r2SCAN predicts that NbVPd6 (P4/mmm) has a formation energy of -0.4 eV per atom.

r2SCAN predicts that K3SrAc2O6 (C2/m) has a states at Fermi level with spin-orbit coupling of 0.41 per eV per atom.

r2SCAN+rVV10 predicts that RbLuCdSe3 (Cmcm) has an electron mass (along a) of 0.26 m_e, an electron mass (along c) of 0.26 m_e and an electron mass (along b) of 0.34 m_e.

r2SCAN+U predicts that ZnV3O(PO4)3 (P21) has a volume of 12 Å³ per atom.

r2SCAN predicts that NiRh2Pd (P4/mmm) has a volume of 13 Å³ per atom.

r2SCAN predicts that Au3Zn4 (R-3m) has a reflectance (450 nm) of 55 %, a reflectance (550 nm) of 77 %, a reflectance (633 nm) of 82 % and a reflectance (650 nm) of 83 %.

r2SCAN predicts that ErAgSn (P63mc) has a wavelength (dip in reflectance) of 400 nm and a reflectance (dip in reflectance) of 44 %.

r2SCAN predicts that Ni3Ga2S2 (R-3m) has a states at the Fermi level per eV per atom of its element (Ni 3d) of 0.67, a states at the Fermi level per eV per atom of its element (Ga 4s) of 0.14, a states at the Fermi level per eV per atom of its element (Ga 4p) of 0.14 and a states at the Fermi level per eV per atom of its element (S 3p) of 0.32.

r2SCAN gives Y4CoSn8 (Pmm2) a nearest neighbours (Co–Sn) of 2.45 Å, a nearest neighbours (Sn–Sn) of 2.93 Å and a nearest neighbours (Y–Sn) of 3.16 Å.

r2SCAN predicts that FeGe4P4 (P1) has an elastic constant (C24) of 27.3 GPa, an elastic constant (C25) of -10.5 GPa, an elastic constant (C26) of -4.1 GPa, an elastic constant (C34) of -10.9 GPa, an elastic constant (C35) of 8.2 GPa and an elastic constant (C36) of 0.9 GPa.

r2SCAN predicts that BaRuO5 (R-3c) has a calculated band gap of 1.2 eV.

r2SCAN+U gives Ba4CoTi2O10 (Cmce) a nearest neighbours (Ti–O) of 1.81 Å, a nearest neighbours (Co–O) of 1.88 Å and a nearest neighbours (Ba–O) of 2.66 Å.

r2SCAN+rVV10 shifted to the HSE06 gap gives Tl4USe4 (C2/m) a refractive index at 589 nm (at 10° from a) of 3.08, a refractive index at 589 nm (along b) of 3.10 and a refractive index at 589 nm (nearly perpendicular to the ab plane) of 3.13.

r2SCAN predicts that Sc3Au (Immm) has a states at the Fermi level of 0.71 per eV per atom.

r2SCAN predicts that TaV5C3 (C2/m) has a mean Bader basin volume (Ta) of 15.3 Å³, a mean Bader basin volume (V) of 10.9 Å³ and a mean Bader basin volume (C) of 11.5 Å³.

r2SCAN predicts that CdZnO2 (Cmc21) has an energy above hull of 70 meV/atom, a cohesive energy of 3.43 eV/atom and a density of 6.75 g/cm³.

r2SCAN gives CaLaSn4 (Cmcm) a nearest neighbours (Sn–Sn) of 3.02 Å, a nearest neighbours (Ca–Sn) of 3.20 Å and a nearest neighbours (La–Sn) of 3.32 Å.

r2SCAN gives SrCa3Si4 (Pmm2) (remark: metallic, and in good metals electrons carry most of the heat) an electronic thermal conductivity by Wiedemann Franz at 300 K of 16 W/(m K), a bulk over shear modulus of 1.39, a longitudinal sound speed of 6.23 km/s, a transverse sound speed of 3.78 km/s, a mean sound speed of 4.17 km/s, a Debye temperature of 427 K and a minimum lattice thermal conductivity of 0.90 W/(m K).

r2SCAN predicts that Ti6In2C (Fm-3m) has an absorption of a small sphere in water (400 to 700 nm) of 14 μm²/μm³ and an absorption of a small sphere in water (700 to 1350 nm) of 4.6 μm²/μm³.

r2SCAN gives Ag2Cr2GeS6 (C2/m) a mean Bader basin volume (Ag) of 26.8 Å³, a mean Bader basin volume (Cr) of 9.5 Å³, a mean Bader basin volume (Ge) of 10.5 Å³ and a mean Bader basin volume (S) of 24.1 Å³.

r2SCAN+rVV10 gives C14H32B2CoO18 (P-1) a nearest neighbours (H–O) of 0.97 Å, a nearest neighbours (H–C) of 1.08 Å, a nearest neighbours (C–O) of 1.26 Å, a nearest neighbours (B–O) of 1.36 Å, a nearest neighbours (C–C) of 1.38 Å and a nearest neighbours (Co–O) of 2.03 Å.

r2SCAN predicts that chloropyromorphite (lead chlorophosphate) has an elastic constant (C11) of 91.0 GPa, an elastic constant (C12) of 28.7 GPa, an elastic constant (C13) of 43.8 GPa, an elastic constant (C33) of 111 GPa and an elastic constant (C44) of 28.1 GPa.

r2SCAN+rVV10 gives Y2InTe4 (Fd-3m) a states at the Fermi level per eV per atom of its element (Y 4d) of 0.38, a states at the Fermi level per eV per atom of its element (In 5s) of 0.68, a states at the Fermi level per eV per atom of its element (In 5p) of 0.12, a states at the Fermi level per eV per atom of its element (Te 5s) of 0.036 and a states at the Fermi level per eV per atom of its element (Te 5p) of 0.16.

r2SCAN+rVV10 predicts that Tl6TeS2 (P31m) has a band centre from the valence band top (filled shells, Te 5p) of -1.56 eV, an electrons per atom (filled shells, S 3p) of 4.6 and a band centre from the valence band top (filled shells, S 3p) of -2.31 eV.